Computed values

According to r2SCAN on HSE06 geometries, interstitial W in monoclinic HfO2 [P21/c] (charge -1, spin 1/2, about C1 symmetry) has a net spin on all the Hf atoms of 0.06 electrons, a net spin on all the O atoms of 0.26 electrons and a net spin on all the W atoms of 0.68 electrons.